{"formula": "gallium mononitride (GaN)", "case": "pair made of a Li-on-Ga substitution and a Mg-on-Ga substitution, charge -1, spin 1, about Cs symmetry, nucleus: Ga with 4 N at 1.92 to 1.96 Å, 5.13 Å from the atom with the most spin", "xc": "HSE06", "remark": "the isotropic part lacks core polarization", "isotropic ⁶⁹Ga hyperfine coupling a [MHz]": -47.7, "axial ⁶⁹Ga hyperfine coupling b (A∥ = a + 2b) [MHz]": 1.23}